Calculated properties

| Crystal | Symmetry | Theory | Bulk modulus [GPa] |
|---|---|---|---|
| AgRaNaAs2 | F222 | PET-MAD-S 1.6 (machine-learned potential) | 43 |
| Si3GeC2 | Cmc21 | r2SCAN meta-GGA | 159 |
| Ti4C3Bi | P6_3/mmc | GFN1-xTB (tight binding) | 168 |
| Sr2GaSiN | P21/m | SOGGA11 | 43 |
| LiNbO3-type zinc metastannate | - | PET-MAD-S 1.6 (machine-learned potential) | 189 |
| AgRh3Sr2Sb4 | P-4m2 | GGA-PBEsol | 96 |
| IrCa2Sr | Cmcm | GGA-PBEsol | 29 |
| GaAgAu2Sc4 | R-3m | PET-OMat-S (machine-learned potential) | 90 |